Calculated properties

- KMgAlP2 (I-4m2, No. 119): LAK density 2.15 g cm⁻³, energy relative to competing phases 33 meV/atom
- NdPd2O4 (I41/a): PBE density 7.76 g cm⁻³, energy relative to competing phases -34 meV/atom, density of states at the Fermi level 0.69 per eV per atom
- elpasolite Cs2NaLuBr6 (Fm-3m, No. 225): DD-RSH-CAM with spin-orbit coupling computed lowest direct band-to-band transition energy minus band gap in DD-RSH-CAM 0.00 eV
- Rb2CoCl4F2 (I4/mmm, No. 139): r2SCAN+rVV10 (remark: the magnetic order is undecided) maximum local magnetic moment 0.92 Bohr magnetons, magnetization 0.00 T